Simulation summary

[r²SCAN+rVV10] HBr adsorbed on clean Ge(100)-p(2×2) with tilted dimers, 4.7 molecules nm⁻², 1.28 nm² surface cell (remark: a rebuilt layer, which a real surface needn't reach): average Bader charge, before surface modification, on surface Ge atoms that receive 1 added Br = 0.07 e, mean net atomic charge (Bader) after modification, surface Ge with 1 added Br neighbours = 0.41 e, mean Ge–Ge back-bond length before modification, for back bonds that stay intact, surface Ge bonded to 1 of the added Br = 2.500 Å, final mean length of surviving Ge–Ge back bonds at surface Ge coordinated by 1 added Br = 2.480 Å
[r²SCAN+rVV10] N-covered Ru(0001) at a coverage of 5.3 N atoms/nm², starting from the clean surface, 0.76 nm² surface cell: average Bader charge, before surface modification, on surface Ru atoms that receive 1 added N = -0.06 e, mean net atomic charge (Bader) after modification, surface Ru with 1 added N neighbours = 0.26 e, mean Ru–Ru back-bond length before modification, for back bonds that stay intact, surface Ru bonded to 1 of the added N = 2.656 Å, final mean length of surviving Ru–Ru back bonds at surface Ru coordinated by 1 added N = 2.668 Å
[r²SCAN+rVV10] otherwise bare amorphous InGaZnO₄ slab carrying 7.7 adsorbed HBr per nm², 1.16 nm² surface cell (remark: a rebuilt layer, which a real surface needn't reach; one patch of a glass that a learned potential made): initial mean Bader charge on lifted surface In with 3 bonds to added Br = 1.84 e, final mean Bader charge on lifted surface In with 3 bonds to added Br = 1.56 e, ⟨d(In–O)⟩ before modification (unbroken back bonds, lifted surface In bound to 3 added Br) = 2.001 Å, average post-modification In–O bond distance over the unbroken backbonds of lifted surface In coordinated to 3 added Br = 2.126 Å
[r²SCAN+rVV10] initially bare Cu(100), after adsorbing 3.9 Cl per nm², 1.01 nm² cell: average Bader charge, before surface modification, on surface Cu atoms that receive 1 added Cl = -0.02 e, mean net atomic charge (Bader) after modification, surface Cu with 1 added Cl neighbours = 0.13 e, mean Cu–Cu back-bond length before modification, for back bonds that stay intact, surface Cu bonded to 1 of the added Cl = 2.499 Å, final mean length of surviving Cu–Cu back bonds at surface Cu coordinated by 1 added Cl = 2.509 Å
[r²SCAN+rVV10] Si(100) 2×1 with both atoms of every dimer bearing one H, after 0.8 HF per nm² have adsorbed, 1.18 nm² surface cell (remark: a rebuilt layer, which a real surface needn't reach): average Bader charge, before surface modification, on surface Si atoms that receive 1 added F = 0.68 e, mean net atomic charge (Bader) after modification, surface Si with 1 added F neighbours = 1.46 e, mean Si–Si back-bond length before modification, for back bonds that stay intact, surface Si bonded to 1 of the added F = 2.356 Å, final mean length of surviving Si–Si back bonds at surface Si coordinated by 1 added F = 2.349 Å
[r²SCAN+rVV10] hydroxylated monoclinic ZrO₂(1̄11) surface bearing 4.5 bridging OH/nm², after 1.5 OH/nm² were substituted by Br, 1.33 nm² surface cell: average Bader charge, before surface modification, on surface Zr atoms that receive 1 added Br = 2.67 e, mean net atomic charge (Bader) after modification, surface Zr with 1 added Br neighbours = 2.63 e, initial mean bond distance to back-bonded O neighbors, intact bonds, for surface Zr that takes up 1 added Br = 2.177 Å, mean bond distance from surface Zr carrying 1 added Br to its back-bonded O neighbours, intact bonds, after modification = 2.161 Å
[r²SCAN+rVV10] Cl-covered cubic TaN(100) at a coverage of 1.3 Cl atoms/nm², starting from the clean surface, 0.77 nm² surface cell (remark: the starting surface has a lower form): average Bader charge, before surface modification, on surface Ta atoms that receive 1 added Cl = 1.90 e, mean net atomic charge (Bader) after modification, surface Ta with 1 added Cl neighbours = 2.13 e, initial mean bond distance to back-bonded N neighbors, intact bonds, for surface Ta that takes up 1 added Cl = 2.189 Å, mean bond distance from surface Ta carrying 1 added Cl to its back-bonded N neighbours, intact bonds, after modification = 2.224 Å
[r²SCAN+rVV10] HF-treated ZnO(101̄0) (wurtzite, bare before treatment, 0.7 molecules adsorbed per nm²), 1.34 nm² surface cell: average Bader charge, before surface modification, on surface Zn atoms that receive 1 added F = 1.24 e, mean net atomic charge (Bader) after modification, surface Zn with 1 added F neighbours = 1.34 e, initial mean bond distance to back-bonded O neighbors, intact bonds, for surface Zn that takes up 1 added F = 1.888 Å, mean bond distance from surface Zn carrying 1 added F to its back-bonded O neighbours, intact bonds, after modification = 1.972 Å
[r²SCAN+rVV10] aminated monoclinic HfO₂(001) (3.8 bridging NH₂/nm², 3.8 bridging OH/nm²) after adsorption of 5.7 HCl/nm², 1.05 nm² surface cell (remark: a rebuilt layer, which a real surface needn't reach; the starting surface has a lower form): average Bader charge, before surface modification, on surface Hf atoms that receive 1 added Cl = 2.68 e, mean net atomic charge (Bader) after modification, surface Hf with 1 added Cl neighbours = 2.69 e, mean length of the intact back bonds to N, O before the modification (surface Hf bonded to 1 Cl of the added atoms) = 2.134 Å, mean length of the intact back bonds to N, O after the modification (surface Hf bonded to 1 Cl of the added atoms) = 2.133 Å
[r²SCAN+rVV10] HF-exposed fluorinated α-Al₂O₃(0001) (starting surface 15.3 bridging F/nm², HF uptake 5.8 per nm²), 1.37 nm² surface cell (remark: a rebuilt layer, which a real surface needn't reach): initial mean Bader charge on lifted surface O with 2 bonds to added H = -1.73 e, final mean Bader charge on lifted surface O with 2 bonds to added H = -1.37 e, ⟨d(O–Al)⟩ before modification (unbroken back bonds, lifted surface O bound to 2 added H) = 1.919 Å, average post-modification O–Al bond distance over the unbroken backbonds of lifted surface O coordinated to 2 added H = 1.837 Å
[r²SCAN+rVV10] O-covered Al(111) at a coverage of 7.3 O atoms/nm², starting from the clean surface, 0.83 nm² surface cell: average Bader charge, before surface modification, on surface Al atoms that receive 1 added O = 0.01 e, mean net atomic charge (Bader) after modification, surface Al with 1 added O neighbours = 0.64 e, mean Al–Al back-bond length before modification, for back bonds that stay intact, surface Al bonded to 1 of the added O = 2.833 Å, final mean length of surviving Al–Al back bonds at surface Al coordinated by 1 added O = 2.809 Å
[r²SCAN+rVV10] MoS₂ monolayer after replacement of 11.5 S/nm² with 2 O per S, 1.40 nm² surface cell (remark: a rebuilt layer, which a real surface needn't reach): initial mean Bader charge on lifted surface Mo with 4 bonds to added O = 1.33 e, final mean Bader charge on lifted surface Mo with 4 bonds to added O = 2.72 e
[r²SCAN+rVV10] initially bare bixbyite In2O3(111), after adsorbing 10.1 HF per nm², 1.78 nm² cell (remark: a rebuilt layer, which a real surface needn't reach): average Bader charge, before surface modification, on surface In atoms that receive 2 added F = 1.91 e, mean net atomic charge (Bader) after modification, surface In with 2 added F neighbours = 2.05 e, initial mean bond distance to back-bonded O neighbors, intact bonds, for surface In that takes up 2 added F = 2.178 Å, mean bond distance from surface In carrying 2 added F to its back-bonded O neighbours, intact bonds, after modification = 2.208 Å
[r²SCAN+rVV10] initially bare MgO(100), after replacing 8.5 O per nm² by 2 F each, 1.41 nm² cell (remark: a rebuilt layer, which a real surface needn't reach): initial mean Bader charge on lifted surface Mg with 4 bonds to added F = 1.74 e, final mean Bader charge on lifted surface Mg with 4 bonds to added F = 1.79 e
[r²SCAN+rVV10] AlN(101̄0) (initially clean) + 9.7 HCl(ads) per nm², 0.93 nm² surface cell (remark: a rebuilt layer, which a real surface needn't reach): average Bader charge, before surface modification, on surface Al atoms that receive 2 added Cl = 2.43 e, mean net atomic charge (Bader) after modification, surface Al with 2 added Cl neighbours = 2.50 e, initial mean bond distance to back-bonded N neighbors, intact bonds, for surface Al that takes up 2 added Cl = 1.810 Å, mean bond distance from surface Al carrying 2 added Cl to its back-bonded N neighbours, intact bonds, after modification = 1.932 Å
[r²SCAN+rVV10] free-OH-terminated a-SiO₂ with 5.5 HF/nm² adsorbed (rearranged structure), 1.45 nm² surface cell (remark: a rebuilt layer, which a real surface needn't reach; one patch of a glass that a learned potential made): average Bader charge, before surface modification, on surface Si atoms that receive 1 added F = 3.34 e, mean net atomic charge (Bader) after modification, surface Si with 1 added F neighbours = 3.37 e, initial mean bond distance to back-bonded O neighbors, intact bonds, for surface Si that takes up 1 added F = 1.641 Å, mean bond distance from surface Si carrying 1 added F to its back-bonded O neighbours, intact bonds, after modification = 1.606 Å